First-principles data

## La₂Th₂Ge₃ (lanthanum thorium germanide) (space group I2₁3)
DFT-r2SCAN results
shear elastic modulus: 31 GPa
Young's modulus (Y): 82 GPa

## Ca₂Zn₂ThSi₃O₁₂ (space group I4₁/acd)
DFT-r2SCAN results
shear elastic modulus: 72 GPa
Young's modulus (Y): 187 GPa

## EuHg₇P₁₆ (europium mercury phosphide) (space group P-6m2)
r2SCAN+rVV10 results
shear elastic modulus: 14 GPa
Young's modulus (Y): 36 GPa

## KSc₄Zr₃N₈ (potassium scandium zirconium nitride) (space group R-3m)
DFT-r2SCAN results
shear elastic modulus: 120 GPa
Young's modulus (Y): 295 GPa

## ordered Mg₀.₂₅Zn₀.₇₅S (space group P-43m)
r2SCAN+rVV10 results
shear elastic modulus: 30 GPa
Young's modulus (Y): 79 GPa

## La₃AlO₆ (lanthanum aluminum oxide) (space group Cmc2₁)
r2SCAN+rVV10 results
shear elastic modulus: 50 GPa
Young's modulus (Y): 132 GPa

## Mg₂CdTe₃ (magnesium cadmium telluride) (space group P4₂/mmc)
r2SCAN+rVV10 results
shear elastic modulus: 7 GPa
Young's modulus (Y): 19 GPa

## Cs2Ca2HfTa2O10 (space group P21/c)
DFT-r2SCAN results
shear elastic modulus: 44 GPa
Young's modulus (Y): 108 GPa

## NaLaNi4In4 (space group P2/m)
DFT-PBEsol results
shear elastic modulus: 26 GPa
Young's modulus (Y): 69 GPa

## Li₂MgAl₄Te₈ (lithium magnesium aluminum telluride) (space group C2)
r2SCAN+rVV10 results
shear elastic modulus: 15 GPa
Young's modulus (Y): 39 GPa

## NiTi(PO₄)₂ (space group C2/m)
r2SCAN+U results
shear elastic modulus: 71 GPa
Young's modulus (Y): 173 GPa

## Cu₃Ag intermetallic (space group P4/nmm)
DFT-r2SCAN results
shear elastic modulus: 34 GPa
Young's modulus (Y): 94 GPa

## GeSb₂Te₅ (space group C2/m)
r2SCAN+rVV10 results
shear elastic modulus: 8 GPa
Young's modulus (Y): 22 GPa

## BaCuN (barium copper nitride) (space group P4₂/mmc)
r2SCAN+rVV10 results
shear elastic modulus: 36 GPa
Young's modulus (Y): 94 GPa

## MoAs2Te2 (space group P3m1)
r2SCAN+rVV10 results
shear elastic modulus: 21 GPa
Young's modulus (Y): 51 GPa

## HgV₂O₆ (mercury(II) metavanadate) (space group C2/m)
r2SCAN+U results
shear elastic modulus: 21 GPa
Young's modulus (Y): 53 GPa

## KPb7Mo8O32 (space group P-4)
DFT-r2SCAN results
shear elastic modulus: 26 GPa
Young's modulus (Y): 68 GPa

## Ta₃SiN (space group Cmcm)
DFT-r2SCAN results
shear elastic modulus: 132 GPa
Young's modulus (Y): 339 GPa

## Ni2TaSi (space group P63/mmc)
DFT-PBEsol results
shear elastic modulus: 108 GPa
Young's modulus (Y): 280 GPa

## TiV₂C₂ (titanium vanadium carbide) (space group Immm)
DFT-r2SCAN results
shear elastic modulus: 149 GPa
Young's modulus (Y): 363 GPa

## Ni₇B₃ (nickel boride) (space group P6₃mc)
DFT-r2SCAN results
shear elastic modulus: 74 GPa
Young's modulus (Y): 202 GPa

## Y₄Sb₃Te (space group Pmmm)
r2SCAN+rVV10 results
shear elastic modulus: 42 GPa
Young's modulus (Y): 104 GPa

## Ac₂MgSiO₆ (space group Fm-3m)
DFT-r2SCAN results
shear elastic modulus: 121 GPa
Young's modulus (Y): 299 GPa

## Os₂VGa intermetallic (space group Fm-3m)
DFT-r2SCAN results
shear elastic modulus: 144 GPa
Young's modulus (Y): 371 GPa